Computed values

According to LAK on r²SCAN geometries, an O atom (bonded to 2 In and 1 Ga; to 1 In and 1 Ga without the defect; 3.40 Å from the defect) at an O vacancy holding one H (charge -1; as H on metal; the missing O was bonded to 2 In, 1 Ga and 1 Zn; nearest metals Zn at 1.7 Å, Ga at 1.7 Å, In at 2.0 Å, In at 2.3 Å and Zn at 3.2 Å) in amorphous InGaZnO$_{4}$ cooled from the melt at 3 K/ps (remark: such values missed their lab check; a learned potential made the glass; it may ionize in a larger cell; metals trap two of the electrons, and in HSE06 such forms are almost never as stable as charge +1) has a C_Q (e²qQ/h) of ¹⁷O of 4.30 MHz.